Simulation summary

Within r2SCAN+D3(BJ), HgO [P3221] (+4.5% biaxial strain in the (11-20) plane, other dimensions held) (remark: doubtful) is found to have a theoretical lowest direct band-gap energy E_dir of 1.974 eV.

Within PBEsol, Ag1 Au3 Zn2 [P4/mmm] (at the lattice parameters of Au₃AgCu₂) (remark: without LO-TO splitting) is found to have a highest phonon wavenumber at q = 0 (without LO–TO splitting) of 194 1/cm.

Br1 H1 Na2 O1 [P2₁/m] was studied in AM05, where its conduction-band effective mass equals 0.36 m₀.

Ag1 Al1 Se2 [P3m1] was studied in CHGNet 0.3.0 (machine-learned potential) (remark: without LO-TO splitting), where its highest phonon wavenumber at q = 0 (without LO–TO splitting) equals 276 1/cm.